Computed values

r2SCAN meta-GGA gives Hf$_{2}$Co$_{3}$Al (space group R$\bar{3}$m) a mean energy of a set of vacancies of 2.20 eV.
r2SCAN+U+rVV10 gives Cu2Si2O5 (space group I422) a share of the equilibrium shape on its main form of face of 65 % and an elongation of the equilibrium shape of 1.
r2SCAN meta-GGA gives a neutral Cu monovacancy in BaCuInS$_{3}$ (space group Cmcm) (Cu-rich) a formation energy of 0.38 eV.
r2SCAN meta-GGA predicts that the CaLa$_{2}$PdO$_{6}$ (11$\bar{2}$) surface (space group P2$_{1}$/c) has a surface energy of 1.22 J/m².